Computed values

NV (charge state −1, side Ge ×3) in zinc-blende SiC under an applied strain of (−2, −2, +2)% was studied in ΔSCF r2SCAN with Berry-phase dipoles, where its Stark difference dipole along z equals 0.137 D.